Calculated properties

formula	space group	system	theory	result	observed
Y2RhH2	I4/mmm	-	DFT-r2SCAN	average volume per atom 15 Å³ per atom	-
B4P4N4Se3	Cm, #8	-	an independent-particle absorption spectrum (r2SCAN, shifted to HSE06's gap)	birefringence at 589 nm 0.089; RI at 589 nm 2.15; theoretical blueshift of the optical absorption onset from the electronic band gap 0.22 eV	-
ordered LuSBr0.5Cl0.5	Pmm2, #25	-	r2SCAN+D4	enthalpy of formation -2.4 eV per atom	-
C49 HfGe2	-	-	DFT-r2SCAN	theoretical energy gap 0.0 eV	band gap 0 eV (a metal, no gap)
Na2CN	R3m, #160	-	r2SCAN+rVV10	net magnetization 0.0 Bohr magnetons per atom	-
SnNbCl7	Cm, #8	-	r2SCAN+rVV10	theoretical Kane parameter E_p for the transition across the lowest direct bandgap 0.07 eV	-
antifluorite Be2B	-	-	DFT-PBEsol	enthalpy of formation 0.1 eV per atom	formation enthalpy -16.7 kcal/mol (298 K)
Li3PdH3	P4/mmm	-	DFT-PBEsol	minimum plasma frequency over all directions 0.48 eV; ω_p (maximum over directions) 3.10 eV; v_F (rms) 6.30 10⁵ m/s; ρλ figure of merit 50.0 10⁻¹⁶ Ω m²; minimum ρλ over the transport axes 33.9 10⁻¹⁶ Ω m²; ρλ figure of merit along the least favorable axis 978.1 10⁻¹⁶ Ω m²	-
HfTiZn	I4mm, #107	-	anisotropic Eliashberg theory in PBEsol	critical temperature within the anisotropic Migdal–Eliashberg formalism 2.2 K	-
ZrTa2C2	R-3m	-	DFT-PBEsol	resistivity of a square wire of width 8 nm at 300 K 40.5 micro-ohm cm	-
Hf2Si	I4/mcm, #140	-	DFT-PBEsol	enthalpy of formation -0.8 eV per atom	formation enthalpy -190 kJ/mol (298 K)
K2PdTe	Cmcm, #63	-	r2SCAN+rVV10	static dielectric constant 10	-
KAgBi2S4	Cmc21	-	PBEsol, harmonic	PBEsol ⟨F⟩ of Ag 60 N/m	-
BiZnO3	R3, #146	-	DFT-HSE06	average volume per atom 13 Å³ per atom	-
Ac2SnCl2	P-3m1, #164	-	r2SCAN+rVV10	theoretical energy gap 0.7 eV	-
KLuO2	R-3m, #166	-	DFT-r2SCAN	crystal density 6.72 g/cm3; formation energy with respect to competing phases -166 meV/atom; cohesive energy 5.73 eV per atom	-
NbP	Fm-3m, #225	-	DFT-r2SCAN	enthalpy of formation -0.7 eV per atom	-
NbS2Cl2	C2/m, #12	temperature: 300, bands: hse06, carriers: electrons, doping: 19	AMSET (r2SCAN's bands fitted to HSE06's, with spin-orbit coupling)	μ_e (AMSET, 300 K) 12 cm² V⁻¹ s⁻¹; AMSET electron mobility along the second-best axis at 300 K 10 cm² V⁻¹ s⁻¹; relative contribution of polar optical phonons to electron scattering in the pure crystal at 300 K 86 %; electron POP scattering rate at 300 K (undoped crystal) 75.5 per ps; AMSET-calculated mobility at 300 K for an electron concentration of 10¹⁹ cm⁻³ 7 cm² V⁻¹ s⁻¹; AMSET n-type conductivity at 300 K for n = 10¹⁹ cm⁻³ 11 S/cm	-
Rh2TlP2	I4/mmm, #139	element: Rh	r2SCAN, with a core hole	site-averaged rhodium 3d5/2 XPS binding energy calculated with a core hole 308.03 eV; maximum Rh 3d5/2 BE difference between sites 0.00 eV	-
CaPbTi2O6	R3, #146	wavelength: 1064	at 1064 nm, r2SCAN carried to HSE06's gap by Miller's rule	effective nonlinear coefficient d_eff at 1064 nm in the optimum phase-matching direction 6.07 pm/V; NLO FOM d²/n³ (phase-matched, 1064 nm) 2.70 pm²/V²; powder SHG coefficient at 1064 nm 11.43 pm/V; maximum SHG coefficient d for parallel pump and harmonic polarizations at 1064 nm 20.46 pm/V	-
Tl4ZnB4O9	C2	-	DFT-HSE06	theoretical minimum direct energy gap 2.46 eV	-
In2SeS	R-3m	-	DFT-r2SCAN	average volume per atom 24 Å³ per atom	-
BaP2TeO8	C2, #5	-	DFT-r2SCAN	net magnetization 0.0 Bohr magnetons per atom	-
Ca2HfS4	Cmmm, #65	-	r2SCAN+rVV10	crystal density 3.75 g/cm3; formation energy with respect to competing phases 11 meV/atom; cohesive energy 5.53 eV per atom	-
Ir2BeGa	Fm-3m, #225	-	DFT-PBEsol	resistivity of a square wire of width 8 nm at 300 K 12.2 micro-ohm cm	-
Lu2NiZn	Fm-3m, #225	-	r2SCAN, for the best-conducting or the mean polarisation	ħω_p of the lowest plasmon (most conductive polarisation or polarisation average) 14.31 eV	-
Lu3C4I2	C2/m, #12	-	r2SCAN+rVV10	average volume per atom 19 Å³ per atom	-
SrAsH	Cmcm, #63	-	DFT-r2SCAN	average volume per atom 20 Å³ per atom	-
CdInBr3	Pm-3m, #221	gap: HSE06, wavelength: 589, thickness: 500	r2SCAN with independent particles and HSE06's gap, at 589 nm	index of refraction at λ = 589 nm (if hν is below the direct bandgap) 2.21; Δn at 589 nm (for hν < direct E_g) 0.000	-
ordered SrI1.5Br0.5	Pmc21, #26	-	r2SCAN+rVV10	average volume per atom 40 Å³ per atom	-
TiP-type HfAs	P63/mmc	-	r2SCAN, from the Fermi surface	average plasma frequency 3.05 eV	-
Li2Ag2Sn	R-3m, #166	-	r2SCAN, from the optical spectrum	intraband plasma energy ħω_p 6.40 eV	-